Simulation summary

Crystal & Symmetry & Case & Functional & Remark & Result \\
\hline
tetragonal YPt$_2$Cu & P4/mmm & neutral antisite Cu on the Y sublattice, 32-site supercell, all Δμ = 0 relative to the elemental phases & hybrid DFT (HSE06) & doubtful: it includes the strain energy of another functional's geometry & formation enthalpy 2.87 eV \\
trigonal LaPt$_2$B & P3$_2$12 & substitutional Sr impurity at the La site, 1 in every 9 substituted & r2SCAN+SOC & doubtful: it includes the strain energy of another functional's geometry & energy of substitution 0.72 eV \\